DFT results

transition-state theory on PBEsol with r²SCAN+rVV10's prefactor run on single Ti adatom at a close-packed step of Ir(100) (remark: the same calculation in r2SCAN+rVV10 missed its lab check on barriers) finished: periphery-diffusion hopping rate per path along the foot of the step at 25 °C = 0.26 s⁻¹, periphery-diffusion hopping rate per path along the foot of the step at 100 °C = 120 s⁻¹, periphery-diffusion hopping rate per path along the foot of the step at 250 °C = 140000 s⁻¹, periphery-diffusion hopping rate per path along the foot of the step at 400 °C = 7e+06 s⁻¹